Computed values

| compound | system | functional | remark | lower limit of log10 of the uptake rate on W(110) over that on Si3N4 (150 °C) | lower limit of log10 of the uptake rate on W(110) over that on Si3N4 (250 °C) | lower limit of log10 of the uptake rate on W(110) over that on Si3N4 (350 °C) | upper limit of log10 of the uptake rate on W(110) over that on Si3N4 (150 °C) | upper limit of log10 of the uptake rate on W(110) over that on Si3N4 (250 °C) | upper limit of log10 of the uptake rate on W(110) over that on Si3N4 (350 °C) |
|---|---|---|---|---|---|---|---|---|---|
| bare W(110) versus amorphous Si3N4 with 4.3 NH2 and 4.3 NH per nm² | initial uptake of Mo(C6H6)2 after the inhibitor (dimethylamino)trimethylsilane (100 Pa; a layer with a one-molecule gap in each cell wherever it stays), precursor at 10 Pa | transition-state theory on optB88-vdW//r²SCAN+rVV10 (no better than guessing on published processes) | r2SCAN+rVV10 missed its lab check on sticking probabilities; first steps on ideal surfaces, not a film's selectivity; one patch of a glass that a learned potential made; the limits are for a further step that takes 1 s or no time; the slab has a lower form; this approach missed its lab check on selectivity; uptake on Si3N4 may be too low; uptake on W(110) may be too high | 15.0 | 13.1 | 11.8 | 17.5 | 15.0 | 13.3 |